Relaxed structures from a DFT study of Pt(MeCp)Me3 adsorbed on W(110), with half a layer of O in threefold hollows (2×1)

They can include metastable forms and reference structures, such as a clean host or a free molecule. Learned potentials proposed many of the starting structures, and made any amorphous part.

A slab (C9H16O8PtW64), relaxed in r2SCAN+rVV10 with the first 32 atoms held:
98
Lattice="10.9511 0 0 -3.6504 10.3248 0 0 0 29" pbc="T T F"
W 0.913 1.291 5
W 3.65 1.291 5
W 6.388 1.291 5
W 9.126 1.291 5
W 0 3.872 5
W 2.738 3.872 5
W 5.476 3.872 5
W 8.213 3.872 5
W -0.913 6.453 5
W 1.825 6.453 5
W 4.563 6.453 5
W 7.301 6.453 5
W -1.825 9.034 5
W 0.913 9.034 5
W 3.65 9.034 5
W 6.388 9.034 5
W 0 0 7.235
W 2.738 0 7.235
W 5.476 0 7.235
W 8.213 0 7.235
W -0.913 2.581 7.235
W 1.825 2.581 7.235
W 4.563 2.581 7.235
W 7.301 2.581 7.235
W -1.825 5.162 7.235
W 0.913 5.162 7.235
W 3.65 5.162 7.235
W 6.388 5.162 7.235
W -2.738 7.744 7.235
W 0 7.744 7.235
W 2.738 7.744 7.235
W 5.476 7.744 7.235
W 0.904 1.301 9.498
W 3.634 1.306 9.458
W 6.379 1.3 9.499
W 9.107 1.302 9.459
W -0.012 3.882 9.501
W 2.718 3.882 9.458
W 5.468 3.882 9.499
W 8.195 3.883 9.461
W -0.926 6.466 9.502
W 1.807 6.463 9.458
W 4.557 6.462 9.497
W 7.283 6.467 9.466
W -1.834 9.044 9.503
W 0.895 9.046 9.459
W 3.643 9.043 9.498
W 6.373 9.044 9.464
W 5.382 0.084 11.66
W 10.853 0.09 11.654
W 1.838 2.555 11.717
W 7.316 2.556 11.716
W 4.462 2.664 11.662
W 9.94 2.663 11.669
W 0.929 5.134 11.715
W 6.402 5.137 11.717
W 3.543 5.237 11.652
W 9.029 5.24 11.659
W 0.018 7.719 11.71
W 5.485 7.72 11.721
W 2.633 7.83 11.659
W 8.106 7.817 11.693
W -0.895 10.302 11.71
W 4.58 10.301 11.716
O 4.97 6.062 12.839
O 1.337 0.9 12.861
O 6.813 0.906 12.861
O 0.42 3.485 12.864
O 5.898 3.485 12.862
O -0.475 6.063 12.863
O 4.069 8.649 12.861
O -1.364 8.672 12.863
H -1.839 6.829 14.512
H 7.522 8.997 14.613
C 8.059 6.829 14.741
C 7.211 7.977 14.783
H 4.466 4.713 15.037
H 7.641 4.674 15.199
C 7.294 5.696 15.154
C 5.928 7.545 15.267
H 5.055 8.168 15.389
C 5.971 6.143 15.473
C 4.841 5.274 15.897
H 4.02 5.864 16.304
H 5.156 4.549 16.649
Pt 7.481 7.163 16.979
H -1.131 6.098 17.422
H -0.995 7.878 17.438
H -3.331 9.707 17.52
C -1.583 7.025 17.781
C 7.29 8.86 18.123
H 6.241 8.988 18.395
H 7.193 5.133 18.591
H 5.747 6.184 18.652
C 6.838 6.163 18.651
H -1.602 7.017 18.87
H -3.057 8.807 19.028
H 7.209 6.622 19.566

A slab (C9H16O8PtW64), relaxed in r2SCAN+rVV10 with the first 32 atoms held:
98
Lattice="10.9511 0 0 -3.6504 10.3248 0 0 0 29" pbc="T T F"
W 0.913 1.291 5
W 3.65 1.291 5
W 6.388 1.291 5
W 9.126 1.291 5
W 0 3.872 5
W 2.738 3.872 5
W 5.476 3.872 5
W 8.213 3.872 5
W -0.913 6.453 5
W 1.825 6.453 5
W 4.563 6.453 5
W 7.301 6.453 5
W -1.825 9.034 5
W 0.913 9.034 5
W 3.65 9.034 5
W 6.388 9.034 5
W 0 0 7.235
W 2.738 0 7.235
W 5.476 0 7.235
W 8.213 0 7.235
W -0.913 2.581 7.235
W 1.825 2.581 7.235
W 4.563 2.581 7.235
W 7.301 2.581 7.235
W -1.825 5.162 7.235
W 0.913 5.162 7.235
W 3.65 5.162 7.235
W 6.388 5.162 7.235
W -2.738 7.744 7.235
W 0 7.744 7.235
W 2.738 7.744 7.235
W 5.476 7.744 7.235
W 0.901 1.301 9.501
W 3.631 1.3 9.458
W 6.38 1.3 9.498
W 9.108 1.302 9.461
W -0.013 3.884 9.503
W 2.72 3.882 9.458
W 5.469 3.881 9.498
W 8.196 3.886 9.466
W -0.922 6.462 9.503
W 1.808 6.465 9.459
W 4.556 6.461 9.498
W 7.285 6.463 9.464
W -1.834 9.044 9.498
W 0.896 9.049 9.458
W 3.641 9.043 9.499
W 6.37 9.046 9.459
W 5.375 0.084 11.662
W 10.853 0.082 11.667
W 1.841 2.553 11.714
W 7.312 2.555 11.713
W 4.457 2.656 11.655
W 9.941 2.661 11.662
W 0.933 5.138 11.71
W 6.402 5.137 11.727
W 3.548 5.249 11.659
W 9.022 5.235 11.69
W 0.019 7.722 11.711
W 5.493 7.719 11.716
W 2.644 7.828 11.661
W 8.115 7.834 11.653
W -0.9 10.299 11.717
W 4.578 10.3 11.713
O 5.882 3.474 12.844
O 1.332 0.904 12.865
O 6.812 0.907 12.861
O 0.437 3.483 12.863
O -0.455 6.089 12.86
O 4.981 6.069 12.862
O -1.401 8.644 12.861
O 4.076 8.651 12.861
H -0.839 4.323 14.633
H 8.415 6.435 14.553
H 8.439 1.092 14.794
C 8.145 5.414 14.777
C 9.056 4.298 14.852
C 6.876 4.952 15.227
C 8.337 3.161 15.307
H 5.976 5.546 15.291
H 9.971 1.78 15.355
C 8.891 1.791 15.504
C 6.986 3.571 15.547
H 6.177 2.924 15.851
H 8.675 1.414 16.506
Pt 8.323 4.793 17.035
H -1.082 6.886 17.1
H -0.162 5.46 17.646
C -1.109 5.994 17.728
H 7.029 6.781 18.14
H 9.759 2.957 18.192
H 6.159 5.247 18.419
C 7.136 5.732 18.424
C 8.904 3.535 18.549
H 8.07 2.868 18.774
H -1.266 6.289 18.765
H 9.189 4.077 19.449
H 7.564 5.673 19.423
